{"formula": "tetragonal F2Mn2OSe2Sr2", "sg": "I4/mmm, no. 139", "case": "spins alternating (101) planes", "xc": "PBEsol", "magnetic moment [μB/atom]": 0.0}
{"formula": "HgSnSe", "sg": "P3m1", "xc": "r2SCAN", "elastic constant C33 [GPa]": 20.26, "elastic constant C44 [GPa]": 9.13, "Poisson's ratio (Hill average)": 0.344, "longitudinal speed of sound in a polycrystal [km/s]": 2.140, "transverse speed of sound in a polycrystal [km/s]": 1.044, "elastic Debye temperature [K]": 113.5}
{"formula": "tetragonal BGeLiO4", "sg": "I-4, no. 82", "case": "+1% biaxial strain in the (110) plane, other dimensions held", "xc": "mBJ", "computed smallest direct gap [eV]": 7.395}
{"formula": "cubic CTlY3", "sg": "Pm-3m, no. 221", "case": "on the lattice of Sc3TlC", "xc": "optB88-vdW", "density of states within about 0.2 eV of the Fermi level [states/eV per atom]": 0.241}
{"formula": "monoclinic HfSe8TaZr2", "sg": "P2/m, no. 10", "case": "+2.4% uniaxial strain along [100], other dimensions held", "xc": "rev-vdW-DF2", "computed band gap [eV]": 0.0}
{"formula": "rhombohedral As2AuCs3K2", "sg": "R-3m, no. 166", "xc": "r2SCAN", "computed smallest direct gap [eV]": 1.649}
{"formula": "trirutile O6Ta2V", "case": "+1% biaxial strain in the (100) plane", "xc": "mBEEF", "remark": "not the ground state", "computed band gap [eV]": 0.3}
{"formula": "hexagonal Se8SnW3", "sg": "P-6m2, no. 187", "xc": "r2SCAN", "density of states within about 0.4 eV of the Fermi level [states/eV per atom]": 0.173}
{"formula": "tetragonal Al4MgPd5", "sg": "P4/mmm, no. 123", "case": "-3% biaxial strain in the (100) plane", "xc": "r2SCAN", "volume [Å³/atom]": 14}
{"formula": "rhombohedral B4CCl6O", "sg": "R3m, no. 160", "case": "at 1 GPa", "xc": "optB88-vdW", "computed smallest direct gap [eV]": 4.102}
{"formula": "orthorhombic Al5NbNiTa", "sg": "Pmm2, no. 25", "xc": "HSE06", "volume [Å³/atom]": 15}
{"formula": "orthorhombic ordered CdS0.75Te0.25", "sg": "Cmmm, no. 65", "xc": "LDA", "computed band gap [eV]": 0.0}
{"formula": "rhombohedral Eu4In3Mg", "sg": "R-3m, no. 166", "case": "on the lattice of Ca4MgIn3", "xc": "HSE06", "density of states within about 0.2 eV of the Fermi level [states/eV per atom]": 0.532, "spin polarisation near the Fermi level [%]": -6.03, "largest spin moment on one atom [μB]": 6.995}
{"formula": "tetragonal Ga3Mn5", "sg": "I4/mcm, no. 140", "xc": "PBEsol+DMFT", "largest lasting moment of a d shell in the paramagnet [μB]": 3.314, "largest instantaneous moment of a d shell [μB]": 3.513}
{"formula": "Hf7W6O30", "sg": "P3", "xc": "LDA", "density of states within about 0.4 eV of the Fermi level [states/eV per atom]": 0.200}
{"formula": "orthorhombic ordered InSbSe1.5Te1.5", "sg": "Imm2, no. 44", "xc": "PBEsol", "remark": "doubtful: it relaxed to a cell whose proportions differ from the given one's by over 8%", "volume [Å³/atom]": 27}
{"formula": "HfPt2S2Se4", "sg": "P3m1", "case": "-0.8% biaxial strain in the (0001) plane", "xc": "r2SCAN", "computed smallest direct gap [eV]": 1.206}
{"formula": "černýite (CdCu2S4Sn)", "xc": "HSE06", "computed band gap [eV]": 1.1, "expt.": "band gap 1.38 eV (tetragonal)"}
{"formula": "Ca2TaO3", "sg": "Immm", "xc": "HSE06", "computed band gap [eV]": 0.0}
{"formula": "Ga2AlN2P", "sg": "Imm2", "case": "-0.5% biaxial strain in the (010) plane", "xc": "r2SCAN", "longest distance from Ga to its first shell of neighbours [Å]": 2.018, "strain normal to the (010) plane [%]": 0.264}
{"formula": "NbRh6Ga", "sg": "P4/mmm", "xc": "PET-OMat-S (machine-learned potential)", "remark": "without LO-TO splitting", "highest zone-center phonon [cm-1]": 220}
{"formula": "monoclinic BiSe3Te", "sg": "P2_1/m, no. 11", "xc": "LAK", "remark": "doubtful: it includes the strain energy of another functional's geometry", "formation energy [eV/atom]": 0.0}
{"formula": "tetragonal AgCo4Pd", "sg": "P4/mmm, no. 123", "xc": "PBEsol", "magnetic moment [μB/atom]": 1.1}
{"formula": "monoclinic BiMnO3", "sg": "C2/c, no. 15", "case": "spins ferromagnetic", "xc": "PBEsol", "magnetic moment [μB/atom]": 0.8, "expt.": "BiMnO3 (monoclinic perovskite, C2/c): saturation moment per atom 0.72 μB"}